Calculations on AgDySe2 [P212121, #19] with r2SCAN shifted to the HSE06 gap yield a refractive index at long wavelengths of 2.72, an electronic permittivity of 7.37, a refractive index at 589 nm of 3.01, a birefringence at long wavelengths of 0.089, a birefringence at 589 nm of 0.094 and an onset of direct absorption at 1 per μm of 2.65 eV.
Calculations on Ba3TeO6 [P21/c, #14] with r2SCAN shifted to the HSE06 gap yield a refractive index at long wavelengths of 1.88, an electronic permittivity of 3.53, a refractive index at 589 nm of 1.91, a birefringence at long wavelengths of 0.016, a birefringence at 589 nm of 0.018 and a Abbe number of 45.
Calculations on Mo4ThK4O16 [I41/a, #88] with r2SCAN shifted to the HSE06 gap yield a refractive index at long wavelengths of 1.84, an electronic permittivity of 3.37, a refractive index at 589 nm of 1.87, a birefringence at long wavelengths of 0.007, a birefringence at 589 nm of 0.008 and a Abbe number of 31.
Calculations on Nb3CuBa4O12 [Im-3m, #229] with r2SCAN shifted to the HSE06 gap yield a refractive index at long wavelengths of 2.39, an electronic permittivity of 5.74, a refractive index at 589 nm of 2.64, an onset of direct absorption at 1 per μm of 1.57 eV, a calculated onset above band gap of 0.33 eV and an onset of direct absorption at 10 per μm of 2.54 eV.
With r2SCAN shifted to the HSE06 gap, we obtain for cubic CuLaO3 a refractive index at long wavelengths of 3.44, an electronic permittivity of 11.9, a refractive index at 589 nm of 5.82, an onset of direct absorption at 1 per μm of 2.27 eV, a calculated onset above band gap of 0.72 eV and an onset of direct absorption at 10 per μm of 2.27 eV.
With r2SCAN+rVV10 shifted to the HSE06 gap, we obtain for Pa2TlK3Se6 [C2/m, #12] a refractive index at long wavelengths of 2.26, an electronic permittivity of 5.09, a refractive index at 589 nm of 2.41, a birefringence at long wavelengths of 0.215, a birefringence at 589 nm of 0.320 and an onset of direct absorption at 1 per μm of 2.22 eV.
Calculations on Pb2Cu(BO3)2 [P21/c] with r2SCAN shifted to the HSE06 gap yield a refractive index at long wavelengths of 2.03, an electronic permittivity of 4.12, a refractive index at 589 nm of 2.08, a birefringence at long wavelengths of 0.097, a birefringence at 589 nm of 0.105 and a Abbe number of 28.
With r2SCAN+rVV10 shifted to the HSE06 gap, we obtain for SrAg2GeS4 [Pmn21] a refractive index at long wavelengths of 2.38, an electronic permittivity of 5.66, a refractive index at 589 nm of 2.53, a birefringence at long wavelengths of 0.113, a birefringence at 589 nm of 0.120 and an onset of direct absorption at 1 per μm of 2.83 eV.
Calculations on 6H-perovskite Ru2BiBa3O9 with r2SCAN shifted to the HSE06 gap yield a refractive index at long wavelengths of 2.54, an electronic permittivity of 6.48, a refractive index at 589 nm of 2.59, a birefringence at long wavelengths of 0.290, a birefringence at 589 nm of 0.554 and an onset of direct absorption at 1 per μm of 1.81 eV.
With r2SCAN+rVV10 shifted to the HSE06 gap, we obtain for Ba2SnP2 [P21/c] a refractive index at long wavelengths of 3.36, an electronic permittivity of 11.3, a refractive index at 589 nm of 3.79, a birefringence at long wavelengths of 0.208, a birefringence at 589 nm of 1.024 and an onset of direct absorption at 1 per μm of 0.89 eV.
Calculations on MgCd2(PO4)2 [P-1] with r2SCAN shifted to the HSE06 gap yield a refractive index at long wavelengths of 1.68, an electronic permittivity of 2.83, a refractive index at 589 nm of 1.70, a birefringence at long wavelengths of 0.024, a birefringence at 589 nm of 0.024 and a Abbe number of 60.
With r2SCAN shifted to the HSE06 gap, we obtain for PuSrF5 [C2/c, #15] a refractive index at long wavelengths of 1.57, an electronic permittivity of 2.46, a refractive index at 589 nm of 1.58, a birefringence at long wavelengths of 0.008, a birefringence at 589 nm of 0.011 and a Abbe number of 57.